Calculated properties

## B substituting for C close to the interface of SiO2 with the polar 4H-SiC surfaces, d = 3.8 Å into 4H-SiC, interface 1: SiO2/Si-face 4H-SiC(0001)
TASK results
remark: one site in one model; the same calculation in HSE06 missed its lab check
(0/-1) charge transition level above the VBM of 4H-SiC: 0.42 eV

## interstitial carbon near the 4H-SiC(0001)/Al2O3 interface, depth 3.1 Å in the amorphous Al2O3 from interface 1 with the Si-face (0001) 4H-SiC, bonds to 1 Al and 2 O when charged +2, to 4 Al when charged -4
HISS results
remark: one site in one model; a metastable level in HSE06; its depth differs with its charge; the same calculation in HSE06 missed its lab check
(+2/+1) charge transition level above the VBM of 4H-SiC: 1.35 eV
(+1/0) charge transition level above the VBM of 4H-SiC: 1.34 eV